Simulation summary

Si(100)-(2×1), with one OH and one H on each dimer, and every OH on the same side of the row, etch step (*Si)2(*SiH)Si(OH) + HF(g) + H2O(g) → (*Si)(*SiH)SiF(OH) + *SiH + H2O(g) (HF breaking the Si-Si back bond, with H2O as the proton's relay), 1.18 nm² cell; HSE06-D3(BJ)//r2SCAN+rVV10 (remark: r2SCAN+rVV10 missed its lab check on barriers; a higher saddle may lie on the way); activation barrier (from the adsorbed state): 1.90 eV; transition-state energy (relative to the separated reactants): 0.53 eV; reverse barrier (from the adsorbed products): 1.79 eV